Calculated properties

| Formula | Symmetry | Method | Lattice constant a [Å] | Lattice constant b [Å] | Lattice constant c [Å] | Density [g/cm³] | Mean distance to the nearest neighbour [Å] | Β of the conventional cell [°] |
|---|---|---|---|---|---|---|---|---|
| monoclinic Ru4Rh3Co | Pm, No. 6 | DFT (PBEsol) | 4.630 | 2.673 | 8.453 | 12.26 | 2.594 | 90.01 |